First-principles data

ordered Ca2SnSe2.5S0.5 (C2)
functional: HSE06
remark: doubtful: it includes the strain energy of another functional's geometry
enthalpy of mixing ΔH_mix from the Immm end members Ca2SnS3 and Ca2SnSe3: 4.066 meV atom⁻¹

Ca2SSe2Sn (Imm2)
functional: PET-OMAD-S (machine-learned potential)
enthalpy of mixing ΔH_mix from the Immm end members Ca2SnS3 and Ca2SnSe3: 6.896 meV atom⁻¹